Calculated properties

Task: estimate the r²SCAN+rVV10 result for a surface Pt atom (bonded to 9 Pt, and to Cl of the adsorbate; level with the adsorbate-free surface's top heavy atom; one of 3 alike) beside the adsorbed product of the step TiCl4 → TiCl3* + Cl* on bare (111)-oriented platinum surface (coverage 0.94 per nm²) (remark: the program warned about the relaxation's electronic state; the product may have lower forms).
Answer: min. Pt-Pt bond distance 2.68 Å, maximum bond distance r_max(Pt–Pt) 3.00 Å and bond length between surface Pt and adsorbate Cl 2.48 Å